Relaxed structures from a DFT study of interstitial O at the coherent twin boundary on (10-11) in Ru (P63/mmc)

They can include metastable forms and reference structures, such as a clean host or a free molecule. Learned potentials proposed many of the starting structures, and made any amorphous part.

A guest at one site (ORu252), relaxed in r2SCAN:
253
Lattice="0 -9.7272 0 9.465 4.8636 0 0 0 37.0777" pbc="T T T"
Ru 0.001 -4.636 0.787
Ru 2.705 -4.636 0.787
Ru 5.411 -4.637 0.787
Ru 8.115 -4.636 0.788
Ru 1.353 0.226 0.789
Ru 4.056 0.228 0.788
Ru 6.76 0.227 0.787
Ru 0.001 -7.255 1.13
Ru 2.704 -7.255 1.13
Ru 1.353 -2.393 1.128
Ru 4.057 -2.392 1.129
Ru 6.762 -2.392 1.128
Ru 5.409 2.471 1.128
Ru 8.114 2.472 1.129
Ru 1.353 -5.759 2.836
Ru 4.057 -5.759 2.831
Ru 6.761 -5.761 2.833
Ru 0.002 -0.897 2.833
Ru 2.704 -0.897 2.833
Ru 5.409 -0.897 2.833
Ru 8.114 -0.895 2.831
Ru 1.353 -8.381 3.181
Ru 0.003 -3.519 3.181
Ru 2.703 -3.519 3.181
Ru 5.406 -3.518 3.177
Ru 8.112 -3.513 3.18
Ru 6.765 1.346 3.177
Ru 4.058 1.35 3.18
Ru 2.708 -6.889 4.898
Ru 5.421 -6.886 4.888
Ru 1.353 -2.029 4.903
Ru 4.057 -2.034 4.895
Ru 6.75 -2.022 4.888
Ru 9.463 -2.025 4.898
Ru 8.114 2.83 4.895
Ru 1.353 -4.647 5.222
Ru 4.062 -4.647 5.217
Ru 6.766 -4.644 5.215
Ru 9.464 -4.648 5.217
Ru 2.707 0.216 5.217
Ru 5.405 0.22 5.215
Ru 8.109 0.216 5.217
Ru 1.353 -8.013 6.895
Ru 2.709 -3.158 6.926
Ru 5.411 -3.165 6.923
Ru 8.11 -3.151 6.916
Ru 4.061 1.713 6.916
Ru 6.76 1.699 6.923
Ru 9.462 1.706 6.926
Ru 2.711 -5.73 7.32
Ru 5.408 -5.745 7.297
Ru 1.353 -0.886 7.293
Ru 4.072 -0.882 7.297
Ru 6.763 -0.882 7.297
Ru 9.46 -0.867 7.32
Ru 8.099 3.982 7.297
Ru 9.3 -4.268 9.032
Ru 2.871 0.595 9.032
Ru 1.353 -6.902 9.19
Ru 4.084 -6.89 9.202
Ru 1.353 -4.305 9.197
Ru 4.036 -4.287 9.211
Ru 6.751 -4.303 9.205
Ru 0.003 -2.059 9.22
Ru 2.703 -2.059 9.22
Ru 5.405 -2.067 9.21
Ru 8.087 -2.027 9.202
Ru 5.42 0.561 9.205
Ru 8.135 0.577 9.211
Ru 6.766 2.797 9.21
O 1.353 0.429 10.249
Ru 2.725 -5.746 11.102
Ru 5.412 -5.735 11.104
Ru 4.055 -0.911 11.114
Ru 6.759 -0.871 11.104
Ru 9.446 -0.883 11.102
Ru 8.116 3.952 11.114
Ru 1.353 -1.179 11.298
Ru 2.75 -3.229 11.496
Ru 5.418 -3.164 11.498
Ru 8.119 -3.175 11.486
Ru 9.421 1.635 11.496
Ru 4.052 1.689 11.486
Ru 6.753 1.699 11.498
Ru 1.353 -7.871 11.588
Ru 1.353 -4.663 13.214
Ru 4.07 -4.663 13.214
Ru 6.768 -4.664 13.202
Ru 9.46 -4.676 13.225
Ru 2.711 0.187 13.225
Ru 5.403 0.2 13.202
Ru 8.1 0.201 13.214
Ru 2.723 -6.909 13.535
Ru 5.407 -6.913 13.523
Ru 4.064 -2.052 13.535
Ru 6.764 -2.049 13.523
Ru 9.448 -2.045 13.535
Ru 8.107 2.812 13.535
Ru 1.353 -2.071 13.617
Ru 1.353 -8.408 15.249
Ru 2.717 -3.546 15.261
Ru 5.414 -3.539 15.251
Ru 8.113 -3.537 15.252
Ru 4.058 1.327 15.252
Ru 6.757 1.324 15.251
Ru 9.454 1.318 15.261
Ru 1.353 -5.78 15.603
Ru 4.064 -5.784 15.61
Ru 6.761 -5.782 15.592
Ru 2.71 -0.918 15.603
Ru 5.41 -0.918 15.592
Ru 8.107 -0.92 15.61
Ru 9.461 3.946 15.603
Ru 2.707 -7.273 17.306
Ru 1.353 -2.413 17.307
Ru 4.059 -2.41 17.306
Ru 6.759 -2.41 17.306
Ru 9.463 -2.409 17.306
Ru 5.412 2.454 17.306
Ru 8.112 2.454 17.306
Ru 0.001 -4.657 17.649
Ru 2.705 -4.657 17.649
Ru 5.411 -4.655 17.646
Ru 8.11 -4.651 17.649
Ru 1.353 0.214 17.642
Ru 4.061 0.213 17.649
Ru 6.76 0.209 17.646
Ru 1.353 -6.145 19.358
Ru 4.058 -6.143 19.357
Ru 6.761 -6.143 19.358
Ru 0.002 -1.279 19.355
Ru 2.704 -1.279 19.355
Ru 5.41 -1.28 19.358
Ru 8.113 -1.28 19.357
Ru 0.001 -8.388 19.696
Ru 1.353 -3.525 19.698
Ru 4.058 -3.524 19.698
Ru 6.761 -3.524 19.697
Ru 2.705 1.339 19.696
Ru 5.41 1.339 19.697
Ru 8.113 1.34 19.698
Ru 0.001 -5.017 21.402
Ru 2.705 -5.017 21.402
Ru 5.41 -5.017 21.402
Ru 8.113 -5.018 21.402
Ru 1.353 -0.153 21.401
Ru 4.057 -0.154 21.402
Ru 6.761 -0.154 21.402
Ru 1.353 -7.259 21.749
Ru 4.057 -7.259 21.749
Ru 0.001 -2.396 21.747
Ru 2.705 -2.396 21.747
Ru 5.41 -2.396 21.749
Ru 8.114 -2.396 21.749
Ru 6.761 2.468 21.749
Ru 0.001 -8.744 23.467
Ru 1.353 -3.88 23.466
Ru 4.057 -3.88 23.466
Ru 6.762 -3.88 23.466
Ru 2.705 0.983 23.467
Ru 5.409 0.983 23.466
Ru 8.114 0.983 23.466
Ru 0.001 -6.126 23.786
Ru 2.705 -6.126 23.786
Ru 5.409 -6.126 23.786
Ru 1.353 -1.263 23.786
Ru 4.057 -1.262 23.786
Ru 6.762 -1.263 23.786
Ru 8.114 3.601 23.786
Ru 1.353 -7.615 25.482
Ru 4.057 -7.615 25.483
Ru 0.001 -2.751 25.482
Ru 2.705 -2.751 25.482
Ru 5.409 -2.751 25.482
Ru 8.113 -2.751 25.483
Ru 6.762 2.112 25.482
Ru 1.353 -5.036 25.873
Ru 4.057 -5.037 25.873
Ru 6.761 -5.037 25.872
Ru 0.001 -0.174 25.873
Ru 2.705 -0.174 25.873
Ru 5.409 -0.173 25.872
Ru 8.114 -0.173 25.873
Ru 1.353 -8.704 27.756
Ru 0 -6.464 27.757
Ru 2.705 -6.464 27.757
Ru 5.409 -6.464 27.757
Ru 0.001 -3.841 27.756
Ru 2.705 -3.841 27.756
Ru 5.41 -3.841 27.756
Ru 8.114 -3.841 27.756
Ru 1.353 -1.601 27.755
Ru 4.057 -1.601 27.757
Ru 6.762 -1.601 27.757
Ru 4.057 1.023 27.756
Ru 6.761 1.023 27.756
Ru 8.114 3.263 27.757
Ru 1.353 -5.032 29.64
Ru 4.057 -5.033 29.64
Ru 6.762 -5.033 29.64
Ru 0.001 -0.169 29.64
Ru 2.705 -0.169 29.64
Ru 5.409 -0.169 29.64
Ru 8.114 -0.169 29.64
Ru 1.353 -7.61 30.029
Ru 4.057 -7.61 30.029
Ru 0.001 -2.746 30.029
Ru 2.705 -2.746 30.029
Ru 5.409 -2.747 30.029
Ru 8.114 -2.746 30.029
Ru 6.762 2.117 30.029
Ru 0.001 -6.118 31.725
Ru 2.705 -6.118 31.725
Ru 5.409 -6.119 31.726
Ru 1.353 -1.255 31.726
Ru 4.057 -1.255 31.726
Ru 6.762 -1.255 31.726
Ru 8.114 3.609 31.726
Ru 0.001 -8.736 32.046
Ru 1.353 -3.872 32.046
Ru 4.057 -3.872 32.046
Ru 6.761 -3.872 32.046
Ru 2.705 0.991 32.046
Ru 5.409 0.991 32.046
Ru 8.114 0.991 32.046
Ru 1.353 -7.249 33.764
Ru 4.057 -7.248 33.764
Ru 0.001 -2.385 33.764
Ru 2.705 -2.385 33.764
Ru 5.409 -2.385 33.763
Ru 8.114 -2.385 33.764
Ru 6.762 2.479 33.763
Ru 0.001 -5.006 34.11
Ru 2.705 -5.006 34.11
Ru 5.409 -5.006 34.11
Ru 8.114 -5.006 34.11
Ru 1.353 -0.142 34.11
Ru 4.057 -0.142 34.11
Ru 6.761 -0.143 34.11
Ru 0.001 -8.373 35.815
Ru 1.353 -3.509 35.815
Ru 4.057 -3.51 35.815
Ru 6.761 -3.51 35.814
Ru 2.705 1.354 35.815
Ru 5.41 1.354 35.814
Ru 8.114 1.354 35.815
Ru 1.353 -6.128 36.155
Ru 4.058 -6.129 36.155
Ru 6.762 -6.128 36.155
Ru 0.001 -1.265 36.155
Ru 2.705 -1.265 36.155
Ru 5.409 -1.265 36.155
Ru 8.113 -1.266 36.155

A guest at one site (ORu252), relaxed in r2SCAN:
253
Lattice="0 -9.7272 0 9.465 4.8636 0 0 0 37.0777" pbc="T T T"
Ru 0 -4.651 0.784
Ru 2.705 -4.652 0.784
Ru 5.41 -4.651 0.784
Ru 8.113 -4.651 0.784
Ru 1.353 0.213 0.786
Ru 4.058 0.213 0.786
Ru 6.762 0.212 0.784
Ru 2.705 -7.27 1.127
Ru 1.353 -2.408 1.126
Ru 4.057 -2.408 1.126
Ru 6.761 -2.407 1.125
Ru 9.464 -2.407 1.126
Ru 5.411 2.457 1.126
Ru 8.114 2.457 1.125
Ru 1.353 -5.777 2.832
Ru 4.057 -5.777 2.832
Ru 6.764 -5.778 2.832
Ru 0 -0.915 2.829
Ru 2.705 -0.918 2.827
Ru 5.41 -0.915 2.829
Ru 8.111 -0.914 2.832
Ru 1.352 -8.396 3.177
Ru -0.001 -3.538 3.178
Ru 2.705 -3.541 3.177
Ru 5.411 -3.538 3.178
Ru 8.11 -3.534 3.174
Ru 4.058 1.331 3.177
Ru 6.765 1.329 3.174
Ru 2.705 -6.906 4.888
Ru 5.421 -6.901 4.886
Ru 1.351 -2.056 4.889
Ru 4.059 -2.056 4.889
Ru 6.76 -2.054 4.898
Ru 9.454 -2.037 4.886
Ru 8.115 2.81 4.898
Ru 1.349 -4.667 5.219
Ru 4.061 -4.667 5.219
Ru 6.768 -4.666 5.219
Ru 9.461 -4.665 5.207
Ru 2.705 0.191 5.2
Ru 5.414 0.199 5.207
Ru 8.108 0.198 5.219
Ru 1.332 -8.032 6.898
Ru 2.705 -3.192 6.92
Ru 5.417 -3.195 6.931
Ru 8.117 -3.178 6.926
Ru 4.078 1.696 6.898
Ru 6.758 1.686 6.926
Ru 9.459 1.669 6.931
Ru 0 -5.767 7.32
Ru 2.705 -5.76 7.321
Ru 5.41 -5.767 7.32
Ru 1.322 -0.919 7.25
Ru 4.088 -0.919 7.25
Ru 6.767 -0.903 7.311
Ru 8.108 3.961 7.311
Ru 2.705 0.549 8.778
Ru 1.347 -6.939 9.205
Ru 4.063 -6.939 9.205
Ru 1.354 -4.31 9.215
Ru 4.056 -4.31 9.215
Ru 6.755 -4.315 9.214
Ru 9.454 -4.313 9.158
Ru 0.012 -2.073 9.21
Ru 2.705 -2.055 9.2
Ru 5.398 -2.073 9.21
Ru 8.111 -2.075 9.214
Ru 8.12 0.549 9.214
Ru 5.421 0.551 9.158
Ru 6.764 2.789 9.214
O 2.705 0.569 10.711
Ru 0 -5.746 11.113
Ru 2.705 -5.743 11.091
Ru 5.41 -5.746 11.113
Ru 6.745 -0.882 11.102
Ru 8.13 3.982 11.102
Ru 1.303 -0.924 11.151
Ru 4.107 -0.924 11.151
Ru 2.705 -3.173 11.495
Ru 5.414 -3.174 11.494
Ru 8.117 -3.159 11.512
Ru 6.758 1.705 11.512
Ru 9.461 1.689 11.494
Ru 1.261 -7.984 11.56
Ru 4.149 1.743 11.56
Ru 6.761 -4.653 13.207
Ru 9.441 -4.66 13.242
Ru 1.35 -4.648 13.202
Ru 4.06 -4.648 13.202
Ru 5.434 0.204 13.242
Ru 8.115 0.211 13.207
Ru 2.705 0.205 13.289
Ru 5.417 -6.894 13.537
Ru 1.343 -2.041 13.536
Ru 4.067 -2.041 13.536
Ru 6.763 -2.038 13.53
Ru 9.459 -2.03 13.537
Ru 8.112 2.825 13.53
Ru 2.705 -6.879 13.558
Ru 2.705 -3.518 15.248
Ru 1.352 -8.385 15.258
Ru 5.413 -3.525 15.253
Ru 8.112 -3.52 15.259
Ru 4.058 1.342 15.258
Ru 6.763 1.343 15.259
Ru 9.463 1.338 15.253
Ru 1.351 -5.763 15.599
Ru 4.06 -5.763 15.599
Ru 6.767 -5.762 15.607
Ru 2.705 -0.907 15.611
Ru 5.412 -0.905 15.607
Ru 8.108 -0.898 15.607
Ru 9.463 3.958 15.607
Ru 2.705 -7.256 17.308
Ru 1.354 -2.397 17.307
Ru 4.056 -2.397 17.307
Ru 6.761 -2.396 17.309
Ru 9.462 -2.392 17.31
Ru 5.413 2.471 17.31
Ru 8.115 2.468 17.309
Ru 0 -4.639 17.648
Ru 2.705 -4.641 17.645
Ru 5.41 -4.639 17.648
Ru 8.113 -4.64 17.649
Ru 1.352 0.226 17.648
Ru 4.058 0.226 17.648
Ru 6.762 0.223 17.649
Ru 1.353 -6.129 19.357
Ru 4.057 -6.129 19.357
Ru 6.762 -6.131 19.359
Ru 0.001 -1.267 19.359
Ru 2.705 -1.266 19.357
Ru 5.409 -1.267 19.359
Ru 8.113 -1.267 19.359
Ru 0.001 -8.374 19.7
Ru 1.354 -3.512 19.699
Ru 4.056 -3.512 19.699
Ru 6.762 -3.512 19.699
Ru 2.705 1.353 19.698
Ru 5.409 1.354 19.7
Ru 8.113 1.352 19.699
Ru 0 -5.006 21.403
Ru 2.705 -5.007 21.403
Ru 5.41 -5.006 21.403
Ru 8.114 -5.006 21.403
Ru 1.353 -0.143 21.402
Ru 4.057 -0.143 21.402
Ru 6.761 -0.143 21.403
Ru 1.353 -7.248 21.749
Ru 4.057 -7.248 21.749
Ru 0.001 -2.385 21.749
Ru 2.705 -2.385 21.748
Ru 5.409 -2.385 21.749
Ru 8.113 -2.385 21.749
Ru 6.762 2.478 21.749
Ru 0.001 -8.735 23.467
Ru 1.353 -3.871 23.466
Ru 4.057 -3.871 23.466
Ru 6.762 -3.871 23.467
Ru 2.705 0.992 23.466
Ru 5.409 0.993 23.467
Ru 8.114 0.992 23.467
Ru 0.001 -6.117 23.787
Ru 2.705 -6.117 23.787
Ru 5.409 -6.117 23.787
Ru 1.353 -1.254 23.787
Ru 4.057 -1.254 23.787
Ru 6.761 -1.254 23.787
Ru 8.114 3.61 23.787
Ru 1.353 -7.608 25.483
Ru 4.057 -7.608 25.483
Ru 0.001 -2.744 25.483
Ru 2.705 -2.745 25.483
Ru 5.409 -2.744 25.483
Ru 8.114 -2.744 25.483
Ru 6.762 2.119 25.483
Ru 1.353 -5.031 25.872
Ru 4.057 -5.031 25.872
Ru 6.761 -5.031 25.872
Ru 0.001 -0.168 25.872
Ru 2.705 -0.167 25.872
Ru 5.409 -0.168 25.872
Ru 8.114 -0.167 25.872
Ru 1.353 -8.701 27.755
Ru 0.001 -6.461 27.755
Ru 2.705 -6.462 27.756
Ru 5.409 -6.461 27.755
Ru 0.001 -3.838 27.756
Ru 2.705 -3.838 27.755
Ru 5.409 -3.838 27.756
Ru 8.114 -3.838 27.755
Ru 1.353 -1.598 27.755
Ru 4.057 -1.598 27.755
Ru 6.761 -1.598 27.755
Ru 4.057 1.026 27.755
Ru 6.761 1.026 27.755
Ru 8.114 3.265 27.755
Ru 1.353 -5.034 29.638
Ru 4.057 -5.034 29.638
Ru 6.761 -5.034 29.638
Ru 0.001 -0.17 29.638
Ru 2.705 -0.17 29.638
Ru 5.409 -0.17 29.638
Ru 8.114 -0.17 29.638
Ru 1.353 -7.611 30.028
Ru 4.057 -7.611 30.028
Ru 0.001 -2.747 30.028
Ru 2.705 -2.748 30.029
Ru 5.409 -2.747 30.028
Ru 8.114 -2.748 30.028
Ru 6.762 2.116 30.028
Ru 0.001 -6.123 31.724
Ru 2.705 -6.122 31.724
Ru 5.409 -6.123 31.724
Ru 1.353 -1.259 31.724
Ru 4.057 -1.259 31.724
Ru 6.762 -1.259 31.724
Ru 8.114 3.605 31.724
Ru 0.001 -8.74 32.044
Ru 1.353 -3.877 32.044
Ru 4.057 -3.877 32.044
Ru 6.761 -3.877 32.044
Ru 2.705 0.987 32.045
Ru 5.409 0.987 32.044
Ru 8.114 0.987 32.044
Ru 1.353 -7.256 33.762
Ru 4.058 -7.256 33.762
Ru 0.001 -2.392 33.762
Ru 2.705 -2.392 33.762
Ru 5.409 -2.392 33.762
Ru 8.113 -2.392 33.762
Ru 6.762 2.471 33.762
Ru 0.001 -5.014 34.108
Ru 2.705 -5.015 34.109
Ru 5.409 -5.014 34.108
Ru 8.114 -5.014 34.108
Ru 1.353 -0.15 34.108
Ru 4.057 -0.15 34.108
Ru 6.761 -0.15 34.108
Ru 0.001 -8.384 35.812
Ru 1.353 -3.521 35.812
Ru 4.057 -3.521 35.812
Ru 6.761 -3.521 35.812
Ru 2.705 1.343 35.812
Ru 5.409 1.343 35.812
Ru 8.114 1.342 35.812
Ru 1.353 -6.14 36.152
Ru 4.057 -6.14 36.152
Ru 6.762 -6.141 36.152
Ru 0.001 -1.276 36.153
Ru 2.705 -1.276 36.154
Ru 5.409 -1.276 36.153
Ru 8.113 -1.277 36.152

A guest at one site (ORu252), relaxed in r2SCAN:
253
Lattice="0 -9.7272 0 9.465 4.8636 0 0 0 37.0777" pbc="T T T"
Ru 0.001 -4.635 0.789
Ru 2.705 -4.636 0.79
Ru 5.409 -4.635 0.789
Ru 8.113 -4.636 0.789
Ru 1.352 0.228 0.79
Ru 4.057 0.228 0.79
Ru 6.762 0.228 0.789
Ru 0 -7.255 1.131
Ru 2.705 -7.256 1.13
Ru 1.353 -2.39 1.131
Ru 4.057 -2.39 1.131
Ru 6.762 -2.392 1.13
Ru 5.409 2.473 1.131
Ru 8.113 2.472 1.13
Ru 1.353 -5.76 2.835
Ru 4.057 -5.76 2.835
Ru 6.761 -5.758 2.834
Ru 0 -0.895 2.835
Ru 2.705 -0.893 2.835
Ru 5.41 -0.895 2.835
Ru 8.114 -0.895 2.834
Ru 1.353 -8.38 3.183
Ru 0 -3.515 3.182
Ru 2.705 -3.517 3.18
Ru 5.41 -3.515 3.182
Ru 8.115 -3.517 3.179
Ru 4.057 1.347 3.183
Ru 6.76 1.347 3.179
Ru 0 -6.893 4.9
Ru 2.705 -6.891 4.897
Ru 5.41 -6.893 4.9
Ru 1.353 -2.027 4.896
Ru 4.057 -2.027 4.896
Ru 6.766 -2.026 4.896
Ru 8.108 2.838 4.896
Ru 0 -9.509 5.223
Ru 1.351 -4.643 5.218
Ru 4.058 -4.643 5.218
Ru 6.762 -4.645 5.217
Ru 2.705 0.217 5.224
Ru 5.41 0.219 5.223
Ru 8.112 0.218 5.217
Ru 1.352 -8.014 6.929
Ru 2.705 -3.159 6.908
Ru 8.115 -3.165 6.926
Ru 5.417 -3.145 6.903
Ru 4.058 1.713 6.929
Ru 6.76 1.698 6.926
Ru 9.458 1.718 6.903
Ru 2.705 -5.743 7.286
Ru 5.413 -5.728 7.311
Ru 1.349 -0.869 7.309
Ru 4.061 -0.869 7.309
Ru 6.769 -0.878 7.303
Ru 9.462 -0.865 7.311
Ru 8.105 3.986 7.303
Ru 1.3 -4.262 9.127
Ru 4.11 -4.262 9.127
Ru 0.018 -9.157 9.177
Ru 1.355 -6.894 9.198
Ru 4.055 -6.894 9.198
Ru 6.76 -4.307 9.192
Ru 2.705 -2.061 9.196
Ru 5.427 -2.055 9.194
Ru 8.113 -2.071 9.208
Ru 2.705 0.571 9.168
Ru 5.391 0.57 9.177
Ru 8.115 0.556 9.192
Ru 6.761 2.793 9.208
Ru 9.447 2.809 9.194
Ru 2.705 -5.388 10.891
Ru 5.414 -5.729 11.08
Ru 1.334 -0.922 11.085
Ru 4.075 -0.922 11.085
Ru 6.769 -0.884 11.105
Ru 9.46 -0.865 11.08
Ru 8.106 3.98 11.105
Ru 1.204 -8.186 11.419
Ru 4.206 1.541 11.419
Ru 0.002 -3.165 11.48
Ru 5.408 -3.165 11.48
Ru 8.094 -3.157 11.51
Ru 2.705 -3.054 11.542
Ru 6.781 1.706 11.51
O 2.705 -7.055 11.818
Ru 6.748 -4.669 13.197
Ru 9.437 -4.681 13.224
Ru 1.354 -4.644 13.201
Ru 4.056 -4.644 13.201
Ru 2.705 0.179 13.213
Ru 5.438 0.183 13.224
Ru 8.126 0.194 13.197
Ru 0 -6.919 13.521
Ru 5.41 -6.919 13.521
Ru 6.765 -2.053 13.52
Ru 1.339 -2.037 13.528
Ru 4.071 -2.037 13.528
Ru 8.109 2.811 13.52
Ru 2.705 -6.923 13.733
Ru 0.005 -3.542 15.246
Ru 2.705 -3.548 15.246
Ru 5.404 -3.542 15.246
Ru 1.33 -8.417 15.273
Ru 8.11 -3.545 15.252
Ru 4.079 1.31 15.273
Ru 6.764 1.318 15.252
Ru 1.341 -5.782 15.597
Ru 4.069 -5.782 15.597
Ru 6.758 -5.784 15.591
Ru 2.705 -0.918 15.602
Ru 5.416 -0.927 15.611
Ru 8.116 -0.921 15.591
Ru 9.459 3.936 15.611
Ru 2.705 -7.283 17.316
Ru 1.352 -2.413 17.307
Ru 4.058 -2.413 17.307
Ru 6.765 -2.412 17.307
Ru 9.461 -2.409 17.308
Ru 5.414 2.455 17.308
Ru 8.11 2.451 17.307
Ru 2.705 -4.652 17.647
Ru 8.111 -4.659 17.646
Ru 6.763 0.205 17.646
Ru 5.415 -4.649 17.653
Ru 1.352 0.204 17.652
Ru 4.058 0.204 17.652
Ru 9.46 0.214 17.653
Ru 1.353 -6.143 19.356
Ru 4.056 -6.143 19.356
Ru 6.763 -6.145 19.36
Ru 0 -1.282 19.359
Ru 2.705 -1.286 19.36
Ru 5.409 -1.282 19.359
Ru 8.112 -1.281 19.36
Ru 0 -8.389 19.7
Ru 1.353 -3.527 19.698
Ru 4.056 -3.527 19.698
Ru 6.762 -3.526 19.699
Ru 2.705 1.336 19.701
Ru 5.409 1.338 19.7
Ru 8.112 1.337 19.699
Ru 0 -5.019 21.404
Ru 2.705 -5.019 21.403
Ru 5.41 -5.019 21.404
Ru 8.114 -5.019 21.404
Ru 1.352 -0.156 21.404
Ru 4.057 -0.156 21.404
Ru 6.761 -0.155 21.404
Ru 1.352 -7.261 21.748
Ru 4.058 -7.261 21.748
Ru 0 -2.397 21.751
Ru 2.705 -2.397 21.751
Ru 5.409 -2.397 21.751
Ru 8.113 -2.397 21.75
Ru 6.762 2.466 21.75
Ru 0.001 -8.745 23.467
Ru 1.353 -3.881 23.469
Ru 4.056 -3.881 23.469
Ru 6.761 -3.882 23.468
Ru 2.705 0.982 23.468
Ru 5.409 0.983 23.467
Ru 8.113 0.982 23.468
Ru 0.001 -6.127 23.788
Ru 2.705 -6.127 23.788
Ru 5.408 -6.127 23.788
Ru 1.352 -1.264 23.788
Ru 4.057 -1.264 23.788
Ru 6.761 -1.264 23.788
Ru 8.113 3.6 23.788
Ru 1.353 -7.615 25.484
Ru 4.057 -7.615 25.484
Ru 0.001 -2.752 25.484
Ru 2.705 -2.752 25.484
Ru 5.409 -2.752 25.484
Ru 8.114 -2.752 25.484
Ru 6.761 2.112 25.484
Ru 1.352 -5.038 25.874
Ru 4.057 -5.038 25.874
Ru 6.762 -5.037 25.874
Ru 0.001 -0.174 25.875
Ru 2.705 -0.174 25.875
Ru 5.409 -0.174 25.875
Ru 8.113 -0.174 25.874
Ru 1.353 -8.705 27.758
Ru 0.001 -6.465 27.759
Ru 2.705 -6.465 27.758
Ru 5.409 -6.465 27.759
Ru 0.001 -3.841 27.758
Ru 2.705 -3.84 27.758
Ru 5.409 -3.841 27.758
Ru 8.113 -3.841 27.758
Ru 1.353 -1.601 27.759
Ru 4.057 -1.601 27.759
Ru 6.761 -1.601 27.758
Ru 4.057 1.022 27.758
Ru 6.761 1.023 27.758
Ru 8.114 3.262 27.758
Ru 1.353 -5.032 29.642
Ru 4.057 -5.032 29.642
Ru 6.761 -5.033 29.641
Ru 0.001 -0.169 29.642
Ru 2.705 -0.169 29.642
Ru 5.409 -0.169 29.642
Ru 8.114 -0.169 29.641
Ru 1.353 -7.61 30.031
Ru 4.057 -7.61 30.031
Ru 0.001 -2.746 30.031
Ru 2.705 -2.747 30.031
Ru 5.409 -2.746 30.031
Ru 8.113 -2.746 30.031
Ru 6.761 2.117 30.031
Ru 0.001 -6.118 31.727
Ru 2.705 -6.118 31.727
Ru 5.409 -6.118 31.727
Ru 1.353 -1.255 31.728
Ru 4.057 -1.255 31.728
Ru 6.761 -1.255 31.727
Ru 8.113 3.609 31.727
Ru 0.001 -8.735 32.048
Ru 1.353 -3.872 32.048
Ru 4.057 -3.872 32.048
Ru 6.761 -3.872 32.048
Ru 2.705 0.992 32.048
Ru 5.409 0.992 32.048
Ru 8.113 0.992 32.048
Ru 1.353 -7.248 33.766
Ru 4.057 -7.248 33.766
Ru 0.001 -2.384 33.766
Ru 2.705 -2.384 33.766
Ru 5.409 -2.384 33.766
Ru 8.113 -2.384 33.765
Ru 6.761 2.479 33.765
Ru 0.001 -5.005 34.112
Ru 2.705 -5.006 34.112
Ru 5.409 -5.005 34.112
Ru 8.113 -5.006 34.112
Ru 1.353 -0.142 34.112
Ru 4.057 -0.142 34.112
Ru 6.761 -0.142 34.112
Ru 0.001 -8.373 35.816
Ru 1.353 -3.509 35.817
Ru 4.057 -3.509 35.817
Ru 6.762 -3.509 35.816
Ru 2.705 1.355 35.816
Ru 5.409 1.354 35.816
Ru 8.113 1.355 35.816
Ru 1.353 -6.128 36.157
Ru 4.057 -6.128 36.157
Ru 6.761 -6.128 36.157
Ru 0 -1.265 36.157
Ru 2.705 -1.264 36.158
Ru 5.409 -1.265 36.157
Ru 8.114 -1.264 36.157
